Calculated properties

With GGA-PBEsol, we obtain for a neutral missing arsenic atom (v_{As}) (next to 3 Ir and 6 Zr) in AsIrZr (P31m) (27-atom supercell, elemental reference states) a defect formation energy of 2.74 eV.

With r2SCAN+rVV10, we obtain for a neutral gallium-on-copper antisite defect (Ga_{Cu}) (next to 3 Ca, 3 Cu and 4 Ga) in Ca3Cu8Ga3 (P-1) (28-atom supercell, elemental reference states) a defect formation energy of -0.26 eV.

With r²SCAN, we obtain for a neutral S vacancy in LaYS2 (R-3m) (28-atom cell, from the pure elements) a defect formation energy of 4.99 eV.

With MACE-MPA-0 (machine-learned potential), we obtain for a neutral missing copper atom (v_{Cu}) (next to 11 Cu and 1 Sb) in Cu8Sb (I4/mmm) (Cu-rich case, periodic cell with 27 atoms) a defect formation energy of 0.89 eV.

With MS-B86bl, we obtain for a neutral Pt-on-Mo antisite (site 3 of 5) in WMo5Ir4Pt2 (Pmm2) (48-atom cell, from the pure elements) (remark: doubtful: it includes the strain energy of another functional's geometry) a defect formation energy of 0.12 eV.

Calculations on a neutral missing aluminum atom (v_{Al}) in AlIn2N3 (P6_3mc) (48-atom supercell, elemental reference states) with HSE (remark: doubtful: it includes the strain energy of another functional's geometry) yield a defect formation energy of 8.08 eV.

Calculations on a neutral missing iron atom (v_{Fe}) (site 1 of 2) in Fe6GaGe (P-6m2) (24-atom supercell, elemental reference states) with r²SCAN (remark: doubtful: it includes the strain energy of another functional's geometry) yield a defect formation energy of 1.02 eV.

Calculations on the neutral iridium self-interstitial (Ir_{i}) in Ga2In2IrSr (Pmma) (24-atom supercell, elemental reference states) with PET-MAD-S 1.6 (machine-learned potential) yield a defect formation energy of 0.57 eV.